Simulation summary

Q: What does binary-encounter-Bethe (BEB) theory on Hartree-Fock orbitals with an ωB97M-V threshold give for gaseous InH3(C2H4) (name: (ethylene)trihydridoindium) (remark: not checked against measurements)?
A: The total ionization cross section at an incident electron energy of 100 eV is 10.2 Å², the total ionization cross section at an incident electron energy of 200 eV is 8.11 Å², the total ionization cross section at an incident electron energy of 500 eV is 4.85 Å² and the total ionization cross section at an incident electron energy of 1000 eV is 2.98 Å².

Q: What does binary-encounter-Bethe (BEB) theory on Hartree-Fock orbitals with an ωB97M-V threshold give for gaseous Si2HCl5 (name: pentachlorodisilane) (remark: not checked against measurements)?
A: The total ionization cross section at an incident electron energy of 100 eV is 19.3 Å², the total ionization cross section at an incident electron energy of 200 eV is 14.9 Å², the total ionization cross section at an incident electron energy of 500 eV is 8.50 Å² and the total ionization cross section at an incident electron energy of 1000 eV is 5.09 Å².